{"compound": "rhombohedral GaSc3O6", "space_group": "R-3, rhombohedral", "method": "r2SCAN", "electron effective mass for density of states calculations [m₀]": 6.5, "effective density of states in the conduction band at 300 K [cm^-3]": 4.2e+20, "gap to the next-higher conduction band [eV]": 0.10, "hole eff. mass [m₀]": 3.6, "valence band DOS mass [m₀]": 7.4, "effective density of states in the valence band at 300 K [cm^-3]": 5.1e+20}
{"compound": "brownmillerite AlMnCa2O5", "method": "HSE06", "effective mass of electrons [m₀]": 0.42}
{"compound": "monoclinic Rh2Cm5O12", "space_group": "C2/m, monoclinic", "method": "r2SCAN", "formation enthalpy [eV atom⁻¹]": -2.7}
{"compound": "Ti4Ir3Cu", "space_group": "Fmmm", "method": "r2SCAN", "Vzz at the Ti nucleus [×10²¹ V/m²]": 0.67, "EFG asymmetry parameter η at the Ti site": 0.64, "size of the Ti NMR quadrupolar coupling CQ [MHz]": 3.99, "highest Ti NQR frequency [MHz]": 0.818, "Vzz at the Cu nucleus [×10²¹ V/m²]": 3.74, "EFG asymmetry parameter η at the Cu site": 0.27}